First-principles data

| Compound | Symmetry | System | Method | Electron POP scattering rate at 600 K (undoped crystal) [per ps] | Seebeck coefficient calculated with AMSET at 600 K and an electron concentration of 10¹⁹ cm⁻³ [uV/K] |
|---|---|---|---|---|---|
| Ag₂ZnSiTe₄ | I4̄2m, tetragonal | temperature: 600, bands: hse06, carriers: electrons, doping: 19 | AMSET without the carriers' screening of phonons (r2SCAN's bands fitted to HSE06's, with spin-orbit coupling) | 36.3 | -224 |
| Sn₂GeTe₃ | P3m1, trigonal | temperature: 600, bands: hse06, carriers: electrons, doping: 19 | AMSET without the carriers' screening of phonons (r2SCAN's bands fitted to HSE06's, with spin-orbit coupling) | 39.5 | -312 |
| CsNaGa₂Sb₈ | Pmn2₁, orthorhombic | temperature: 600, bands: hse06, carriers: electrons, doping: 19 | AMSET without the carriers' screening of phonons (r2SCAN's bands fitted to HSE06's, with spin-orbit coupling) | 91.0 | -311 |
| Hg2SiTe4 | I-4 | temperature: 600, bands: hse06, carriers: electrons, doping: 19 | AMSET without the carriers' screening of phonons (r2SCAN's bands fitted to HSE06's, with spin-orbit coupling) | 72.9 | -221 |
| SnTe (tin telluride) | Pnma, orthorhombic | temperature: 600, bands: hse06, carriers: electrons, doping: 19 | AMSET without the carriers' screening of phonons (r2SCAN's bands fitted to HSE06's, with spin-orbit coupling) | 58.7 | -285 |